Calculated properties

We ran optPBE-vdW on the (110) surface of Pb2Ti3O8 (C2/m) (16.0 Å film) and found that its ionisation energy is 5.5 eV. We ran r²SCAN+D3(BJ) on the (001) facet of theta-CuGa₂ (17.3 Å film) (remark: doubtful: it includes the strain energy of another functional's geometry) and found that its specific surface energy is 1.4 J m-2.